DFT-PBE run on monoclinic Sn3Ge4Si3 [Cm, #8], (100) in-plane biaxial strain of +1.6% finished: computed band gap E_g = 0.00 eV
MACE-MPA-0 (machine-learned potential) run on orthorhombic MgNb2O6 [Cmmm, #65] finished: polycrystalline shear modulus in the Voigt-Reuss-Hill approximation = 74.78 GPa, Young's modulus (Voigt–Reuss–Hill average) = 193.1 GPa, configurational energy (P42/mnm ordering taken as zero) = 31.03 meV atom⁻¹, ν_VRH = 0.291, longitudinal wave velocity of the polycrystalline aggregate = 7.353 km s⁻¹, aggregate shear-wave velocity V_S = 3.991 km s⁻¹
DFT-PBE run on alpha-FeF3 (remark: not the ground state) finished: largest atomic spin magnetic moment = 4.223 Bohr magnetons [expt.: ordered moment = 4.45 μB (rhombohedral, for Fe, neutron diffraction)]
DFT-PBE run on tetragonal Sc2O2Se [I4/mmm, #139], at p = 10 GPa finished: average volume per atom = 13.8 Å3/atom
HSE06@PBE run on ZnGeBr6, sheet finished: E_vac − E_VBM = 7.73 eV
DFT-PBEsol run on monoclinic Pt3In3Sn2 [Pm, #6] finished: formation energy per atom = -0.35 eV/atom
DFT-PBEsol run on rhombohedral CaB2SnO6 [R-3, #148] finished: static relative permittivity = 9.1
DFT-r2SCAN run on rhombohedral MgZnGe2O6 [R3, #146] finished: m_e* = 0.31 mₑ
PET-OMAD-S (machine-learned potential) run on orthorhombic In6P2AsSb3 [Pmm2, #25] finished: average volume per atom = 30.2 Å3/atom
PET-OMAD-S (machine-learned potential) run on tetragonal B2Te5 [I4/m, #87] (remark: without LO-TO splitting) finished: ω_max(Γ) = 629 1/cm
DFT-PBEsol run on FeNbSe4 [P2/m], at 3 GPa finished: DOS within ~0.2 eV of E_F = 0.636 states/eV per atom, largest atomic spin magnetic moment = 0.000 Bohr magnetons
vdW-DF-C09 run on rhombohedral Ru2CoNiSi8 [R3m, #160] finished: average volume per atom = 14.1 Å3/atom
DFT-PBEsol run on V2RuNiSi2 [R3m] (remark: doubtful: the gap is so narrow that the bands may be crossed or inverted) finished: computed minimum direct band gap = 0.155 eV
DFT-PBEsol run on L10 FePd [P4/mmm] finished: average volume per atom = 13.2 Å3/atom
DFT-HSE06 run on rhombohedral SrSc2B2O7 [R32, #155] finished: computed band gap E_g = 6.01 eV
DFT-PBEsol run on hexagonal LaRu3Si2 [P6/mmm, #191], (0001) in-plane biaxial strain of +1.2% finished: strain perpendicular to the (0001) plane = -1.703 %